First-principles data

Q: What does TASK give for Pb$_{2}$Sn$_{2}$STe$_{3}$ (space group Pmmm)?
A: The m$_{e}$* is 0.14 m_e.

Q: What does DFT (PBEsol) give for LaY$_{2}$Sc$_{3}$O$_{9}$ (space group Cm)?
A: The m$_{e}$* is 1.05 m_e.

As measured, Kr (solid, Fm-3m) has an electron mass of 0.5 m_e (from Wannier series of methyl iodide impurity, impurity absorption spectra).
Q: What does r²SCAN+D3(BJ) give for krypton (space group Fm-3m)?
A: The m$_{e}$* is 0.47 m_e.

Task: estimate the HSE06 hybrid DFT result for GeSi$_{5}$ (space group P2/c) (biaxially strained by +1% in the (001) plane).
Answer: m$_{e}$* 0.27 m_e

Q: What does DFT (PBEsol) give for Sr$_{4}$TiGeO$_{8}$ (space group Cmmm) (in the unit cell of Sr$_{4}$SiGeO$_{8}$) (remark: doubtful)?
A: The m$_{e}$* is 1.43 m_e.

Q: What does TM give for beta-silver gallium oxide (under biaxial strain of +1% in the (100) plane, other dimensions fixed) (remark: doubtful: the gap is so narrow that the bands may be inverted)?
A: The m$_{e}$* is 0.20 m_e.

In the lab, unstrained Si (phase not stated) shows an electron mass of 0.19 m_e (smallest effective mass).
Task: estimate the mBJ result for hexagonal diamond silicon (space group P6$_{3}$/mmc) (+1.5% shear deformation between [11-20] and [0001]) (remark: doubtful).
Answer: m$_{e}$* 0.30 m_e

Task: estimate the DFT-LDA result for C$_{9}$H$_{5}$F$_{3}$MoO$_{3}$ (space group P1) (under 2 GPa) (remark: doubtful).
Answer: m$_{e}$* 8.75 m_e

Q: What does DFT (PBEsol) give for AgSeO2F (space group P2_1/m)?
A: The m$_{e}$* is 1.16 m_e.

Q: What does r2SCAN meta-GGA give for AuAlS2 (space group P42/m)?
A: The m$_{e}$* is 0.57 m_e.

Q: What does DFT (PBEsol) give for Au$_{2}$CdSiSe$_{4}$ (space group Pmn2$_{1}$)?
A: The m$_{e}$* is 0.27 m_e.

Q: What does HSE06 hybrid DFT give for Pb$_{8}$SSe$_{7}$ (space group P-6m2)?
A: The m$_{e}$* is 0.24 m_e.

Q: What does TM give for AlGaS$_{2}$Te (space group Pmm2) (+3% shear deformation between [100] and [001]) (remark: doubtful)?
A: The m$_{e}$* is 0.53 m_e.

Task: estimate the LAK result for BaSiN$_{2}$ (space group I-42d).
Answer: m$_{e}$* 0.80 m_e

Q: What does DFT (PBEsol) give for Li3AgH4Se4 (space group P2)?
A: The m$_{e}$* is 0.35 m_e.

Q: What does r2SCAN meta-GGA give for scandium mononitride (space group P4$_{2}$/mnm) (in the unit cell of GaN)?
A: The m$_{e}$* is 0.48 m_e.

Q: What does DFT (PBEsol) give for BeGa$_{2}$SiN$_{4}$ (space group I-42m)?
A: The m$_{e}$* is 0.40 m_e.

Q: What does DFT (PBEsol) give for LiIn$_{5}$S$_{4}$Se$_{4}$ (space group P-42m) (+2% strain applied along the [110] axis)?
A: The m$_{e}$* is 0.14 m_e.

Q: What does MS-PBEl give for C$_{4}$H$_{10}$S (space group P1)?
A: The m$_{e}$* is 1.06 m_e.

Q: What does r2SCAN meta-GGA give for CsSrCO$_{3}$F (space group P-6m2) (biaxially strained by -2% in the (11-20) plane)?
A: The m$_{e}$* is 0.53 m_e.

Q: What does r2SCAN meta-GGA give for calcium sulfite (space group P2$_{1}$/c) (remark: doubtful)?
A: The m$_{e}$* is 2.40 m_e.

Task: estimate the SG4 result for Cd$_{3}$Zn$_{2}$Te$_{4}$Se (space group Cm).
Answer: m$_{e}$* 0.06 m_e

Task: estimate the DFT (PBEsol) result for Y2InGaC2O2 (space group P3m1).
Answer: m$_{e}$* 0.66 m_e

Task: estimate the r2SCAN meta-GGA result for NaAg$_{2}$AlF$_{6}$ (space group Fm-3m) (under 1.5 GPa).
Answer: m$_{e}$* 0.49 m_e

Q: What does DFT (PBEsol) give for B-tantalum(V) oxide (space group C2/c)?
A: The m$_{e}$* is 1.80 m_e.

Q: What does HSE06 hybrid DFT give for AuAl$_{2}$S$_{3}$I (space group Cm)?
A: The m$_{e}$* is 0.23 m_e.

Q: What does DFT (PBEsol) give for CuMnO$_{2}$ (space group P-1) (+2% strain applied along the [100] axis)?
A: The m$_{e}$* is 0.87 m_e.

Task: estimate the r2SCAN meta-GGA result for BaTa$_{2}$As$_{2}$O$_{11}$ (space group R-3m) (+4.5% shear deformation between [1-100] and [11-20]).
Answer: m$_{e}$* 0.68 m_e

Q: What does rVV10 give for C6H6S6 (space group P21/c) (+1.6% uniaxial strain along [010])?
A: The m$_{e}$* is 1.53 m_e.

Task: estimate the r2SCAN meta-GGA result for InAl$_{3}$BN$_{5}$ (space group R3m).
Answer: m$_{e}$* 0.37 m_e

Q: What does vdW-DF2 give for BiSbTe (space group Pnma)?
A: The m$_{e}$* is 0.27 m_e.

Task: estimate the MS0 result for Rb$_{3}$Na$_{3}$Cd$_{6}$AsP$_{5}$ (space group P31m).
Answer: m$_{e}$* 0.06 m_e